First-principles data

Calculations on rhombohedral GeMgO6Sc2 (R3) (on the lattice of MgSc2SnO6) with r2SCAN yield a lowest zone-center optical phonon frequency (negative if imaginary) of 165.4 cm^-1, a one-third of the trace of the high-frequency dielectric tensor of 4.031, a polarization-averaged long-wavelength refractive index of 2.008 and a ne − no of -0.039.

With SevenNet-l3i5 (machine-learned potential), we obtain for rhombohedral Al4InN2P3 (R3m) (+3% biaxial strain in the (10-10) plane) a lowest zone-center optical phonon frequency (negative if imaginary) of -84.25 cm^-1.

Calculations on rhombohedral Al3Ga2P2Sb3 (R3m) (at 3 GPa) with HSE06 yield a lowest zone-center optical phonon frequency (negative if imaginary) of 37.81 cm^-1.

Calculations on monoclinic Cu2S2SiTe2Zn (C2) (+1.5% biaxial strain in the (001) plane, other dimensions held) with r2SCAN yield a lowest zone-center optical phonon frequency (negative if imaginary) of 69.25 cm^-1.

With HISS, we obtain for AgCuAl2S4 (I-42m) a lowest zone-center optical phonon frequency (negative if imaginary) of 77.32 cm^-1.

With r2SCAN, we obtain for rhombohedral Sc2Se3 (R-3) a lowest zone-center optical phonon frequency (negative if imaginary) of 97.66 cm^-1, a directionally averaged lattice thermal conductivity κL at 300 K of 4.308 W/mK, an in-plane (⊥ c) lattice thermal conductivity at 300 K of 4.749 W/mK, a κph ∥ c at 300 K of 3.424 W/mK and a direction-averaged lattice contribution to the thermal conductivity at 300 K with every element isotopically pure of 4.367 W/mK.

Calculations on CaZrSb (P4/nmm) with PET-OMat-S (machine-learned potential) yield a lowest zone-center optical phonon frequency (negative if imaginary) of 89.45 cm^-1.

With Hartree-Fock+SOC, we obtain for tetragonal AlI4Li (I-4) (-1.5% biaxial strain in the (100) plane) a lowest zone-center optical phonon frequency (negative if imaginary) of 23.83 cm^-1.